First-principles data

formula	space group	case	functional	result
Al1 As1	No. 216	H_i at the 90° Al-core Shockley partial, Burgers vector 1/6⟨112⟩, line along ⟨110⟩, glide plane (111), core structure: glide set, with the double-period reconstruction, one defect per 16.1 Å of line	r²SCAN	H nearest-neighbour distance at the dislocation core (q = +1) 1.65 angstrom; Löwdin Q(H), core site, charge state +1 -0.22 e; core-centre distance of the minimum-energy site, charge +1 1.9 angstrom; excess Voronoi volume, in the undecorated dislocation core, of the lowest-energy site for defect charge +1 0.2 %
C	Fd-3m	interstitial H at the Frank partial of interstitial type, Burgers vector 1/3⟨111⟩, line along ⟨110⟩, fault plane (111), core structure: 5/7 ring, with every atom fourfold, one defect per 10.1 Å of line	r²SCAN	H nearest-neighbour distance at the dislocation core (q = 0) 1.09 angstrom; Löwdin Q(H), core site, charge state 0 0.18 e; Hirshfeld moment on the H atom at the dislocation core (q = 0) 0.04 Bohr magnetons; core-centre distance of the minimum-energy site, charge 0 1.5 angstrom; excess Voronoi volume, in the undecorated dislocation core, of the lowest-energy site for defect charge 0 9.5 %